Simulation summary

* amorphous-phase InGaZnO4, O atom (bonded to 1 In, 1 Ga and 1 Zn; 3.04 Å from the defect) at an O vacancy (charge +2; the missing O was bonded to 2 In and 1 Ga; nearest metals In at 2.3 Å, In at 2.5 Å, Ga at 3.0 Å, In at 3.2 Å and Ga at 3.4 Å): DFT (r2SCAN) (remark: not checked against measurements; a learned potential made the glass; without the cell's charged background, about 0.2 eV higher per unit of positive charge; with the core hole its sign may differ) initial-state O 1s core-level binding energy shift relative to the O average in the defect-free film 0.35 eV, O 1s BE shift (initial state only, same atom, defective minus pristine) 0.44 eV